First-principles data

When an O vacancy with added NH near the interface of amorphous HfO2 on amorphous In2O3 (1.0 Å into the amorphous HfO2 from interface 1) is calculated with TASK (remark: one site in one model; a metastable level in HSE06; the passivant doesn't stay bonded at the defect; its depth differs with its charge; the same calculation in HSE06 missed its lab check), the Et − Ev (+3/+2), a-In2O3 is 0.89 eV.